Calculations on cyclo[CH(O)CHCHCHCHCH]* → C6H6* + O* on Mo(110) with harmonic transition-state theory on optB88-vdW//rev-vdW-DF2 (remark: the same calculation in rev-vdW-DF2 missed its lab check on barriers) yield a log10 k_fwd (s⁻¹) at 200 °C of 11.5, a log10 k_fwd (s⁻¹) at 300 °C of 11.8, a log10 k_fwd (s⁻¹) at 400 °C of 12.0 and a common logarithm of the rate constant of the back reaction in s⁻¹ per site, at 300 °C and unit coverages of -5.9.

With harmonic transition-state theory on optB88-vdW//rev-vdW-DF2, we obtain for the reaction RuO(hfac)* → Ru(hfac)* + O* on Ru(0001) (hfac: hexafluoroacetylacetonate) (remark: the same calculation in rev-vdW-DF2 missed its lab check on barriers) a log10 k_fwd (s⁻¹) at 200 °C of 7.8, a log10 k_fwd (s⁻¹) at 300 °C of 8.6, a log10 k_fwd (s⁻¹) at 400 °C of 9.2 and a common logarithm of the rate constant of the back reaction in s⁻¹ per site, at 300 °C and unit coverages of 6.6.

With harmonic transition-state theory on rev-vdW-DF2, we obtain for the reaction Al(CH3CH(CH2)CH3)(N(CH3)2)* → Al(CH3CH(CH2)CH3)* + N(CH3)2* on Al-terminated γ-TiAl(110) (remark: this method missed its lab check on barriers) a log10 k_fwd (s⁻¹) at 200 °C of 5.4, a log10 k_fwd (s⁻¹) at 300 °C of 6.8, a log10 k_fwd (s⁻¹) at 400 °C of 7.8 and a common logarithm of the rate constant of the back reaction in s⁻¹ per site, at 300 °C and unit coverages of 8.5.

With harmonic transition-state theory on RPBE//rev-vdW-DF2, we obtain for dissociation of adsorbed AlH(CH3)2Cl into AlH(CH3)2* and Cl* on Al-terminated Al3Ta(110) a log10 k_fwd (s⁻¹) at 200 °C of 4.2, a log10 k_fwd (s⁻¹) at 300 °C of 5.5, a log10 k_fwd (s⁻¹) at 400 °C of 6.5 and a common logarithm of the rate constant of the back reaction in s⁻¹ per site, at 300 °C and unit coverages of 6.5.

Calculations on the reaction Co(EtCp)2* + O* → Co(cyclo[C(CHCH3)CHCHCHCH])(EtCp)* + OH* on Co(0001) with harmonic transition-state theory on rev-vdW-DF2 (remark: this method missed its lab check on barriers; no saddle, and the path may rise further) yield a log10(k_f/s⁻¹) at 200 °C, per site at unit coverages of 3.3, a log10(k_f/s⁻¹) at 300 °C, per site at unit coverages of 5.0, a log10(k_f/s⁻¹) at 400 °C, per site at unit coverages of 6.1 and a common logarithm of the rate constant of the back reaction in s⁻¹ per site, at 300 °C and unit coverages of 0.3.

With harmonic transition-state theory on optB88-vdW//rev-vdW-DF2, we obtain for the surface reaction CH3N(C)CH2CN(CH2)CH3(ads) + O(ads) → CH3N(C)CH2CN(CH)CH3(ads) + OH(ads) on Ni(111) (remark: the same calculation in rev-vdW-DF2 missed its lab check on barriers) a log10(k_f/s⁻¹) at 200 °C, per site at unit coverages of 0.6, a log10(k_f/s⁻¹) at 300 °C, per site at unit coverages of 2.9, a log10(k_f/s⁻¹) at 400 °C, per site at unit coverages of 4.5 and a common logarithm of the rate constant of the back reaction in s⁻¹ per site, at 300 °C and unit coverages of 3.5.

With harmonic transition-state theory on RPBE//rev-vdW-DF2, we obtain for the elementary step *Al(N(CH3)2)3Br → *Al(N(CH3)2)3 + *Br over the Al-terminated Al3Ti (110) facet a log10 k_fwd (s⁻¹) at 200 °C of 8.5, a log10 k_fwd (s⁻¹) at 300 °C of 9.4, a log10 k_fwd (s⁻¹) at 400 °C of 10.0 and a common logarithm of the rate constant of the back reaction in s⁻¹ per site, at 300 °C and unit coverages of 3.4.

Calculations on the reaction NO* → N* + O* on Si-terminated NiSi2(111) with harmonic transition-state theory on r²SCAN+rVV10//rev-vdW-DF2 (remark: the same calculation in rev-vdW-DF2 missed its lab check on barriers; the surface itself rearranges) yield a log10 k_fwd (s⁻¹) at 200 °C of 9.6, a log10 k_fwd (s⁻¹) at 300 °C of 10.3 and a log10 k_fwd (s⁻¹) at 400 °C of 10.8.

With harmonic transition-state theory on r²SCAN+rVV10//rev-vdW-DF2, we obtain for the elementary step Al(C2H5)2I* → Al(C2H5)2* + I* at the Al/Sc-terminated (111) surface of Al3Sc (remark: the same calculation in rev-vdW-DF2 missed its lab check on barriers; an adsorbate has partly split; no saddle, as the path falls straight to the products) a log10 k_fwd (s⁻¹) at 200 °C of 11.6, a log10 k_fwd (s⁻¹) at 300 °C of 11.7 and a log10 k_fwd (s⁻¹) at 400 °C of 11.8.

With harmonic transition-state theory on rev-vdW-DF2, we obtain for the reaction AlH(N(CH3)2)* → AlH* + N(CH3)2* on Al/Ir-terminated IrAl(110) (remark: this method missed its lab check on barriers; a bond is so stretched that an adsorbate may be little more than its pieces; the barrier may be far too high, as the path may not begin at the reactant's lowest pose) a log10 k_fwd (s⁻¹) at 200 °C of -0.8, a log10 k_fwd (s⁻¹) at 300 °C of 1.3 and a log10 k_fwd (s⁻¹) at 400 °C of 2.7.

Calculations on the reaction MoO2Cl2* → MoOCl2* + O* on Si-terminated hexagonal MoSi2(10-11) with harmonic transition-state theory on RPBE//rev-vdW-DF2 (remark: the barrier may be too low, as DFT didn't follow the whole path) yield a log10 k_fwd (s⁻¹) at 200 °C of 1.9, a log10 k_fwd (s⁻¹) at 300 °C of 3.8, a log10 k_fwd (s⁻¹) at 400 °C of 5.2, a common logarithm of the rate constant of the back reaction in s⁻¹ per site, at 300 °C and unit coverages of -0.4 and a log₁₀ of the surface reaction probability per collision from the gas phase at 300 °C of -1.2.

With harmonic transition-state theory on r²SCAN+rVV10//rev-vdW-DF2, we obtain for the reaction CoCl* + H* → Co* + HCl* on Al/Co-terminated CoAl(110) (remark: the same calculation in rev-vdW-DF2 missed its lab check on barriers; the energy of spin polarization is rev-vdW-DF2's; the program warned about an electronic state; may be too high, as its change with spin is borrowed; no saddle was found on the path; the slab's lower magnetic state isn't used) a log10(k_f/s⁻¹) at 200 °C, per site at unit coverages of -10.2, a log10(k_f/s⁻¹) at 300 °C, per site at unit coverages of -5.9 and a log10(k_f/s⁻¹) at 400 °C, per site at unit coverages of -2.8.